Computed values

DFT-HSE06 run on SrInSn [P6_3mc, #186], on the lattice of SrHgSn finished: N(E) within ~0.2 eV of EF = 0.713 states/eV per atom
DFT-PBEsol run on SrCuGa [P4/nmm, #129], on the lattice of SrRhGa finished: N(E) within ~0.2 eV of EF = 0.702 states/eV per atom, directionally averaged bare plasma frequency = 4.216 eV, in-plane Drude plasma frequency = 4.852 eV, ħω_p,c = 2.499 eV, ⟨ρλ⟩ (orientational average) = 14.19 10⁻¹⁶ Ω m², (ρλ)_ab = 10.63 10⁻¹⁶ Ω m²
AM05 run on rock-salt InAs [Fm-3m], -2% biaxial strain in the (001) plane finished: N(E) within ~0.2 eV of EF = 0.553 states/eV per atom, mean magnitude of the group velocity on the Fermi surface = 8.381 10⁵ m/s
MS-B86bl run on V2Rh3 [Immm, #71] finished: N(E) within ~0.2 eV of EF = 0.966 states/eV per atom
DFT (LDA) run on Ca2ScC3 [Immm], on the lattice of Ca2ScO3 finished: N(E) within ~0.2 eV of EF = 1.035 states/eV per atom
DFT-HSE06 run on Sc4N3 [I4/mmm] finished: N(E) within ~0.2 eV of EF = 0.273 states/eV per atom
LDA (VWN) run on WRh4 [I4/mmm, #139] finished: N(E) within ~0.2 eV of EF = 1.054 states/eV per atom
DFT-PBEsol run on lanthanum monoxide [I-43m, #217] finished: N(E) within ~0.2 eV of EF = 0.740 states/eV per atom
DFT-r2SCAN run on ZrNi2Si2 [I4/mmm] finished: N(E) within ~0.2 eV of EF = 0.546 states/eV per atom
DFT-PBEsol run on Lu2Ni2Al [Immm, #71] finished: N(E) within ~0.2 eV of EF = 0.648 states/eV per atom
DFT (LDA) run on TaSi2C3 [Imm2, #44] finished: N(E) within ~0.2 eV of EF = 0.354 states/eV per atom
optB88-vdW run on RhSn2 [I4/mcm, #140], on the lattice of CoSn2 finished: N(E) within ~0.2 eV of EF = 0.343 states/eV per atom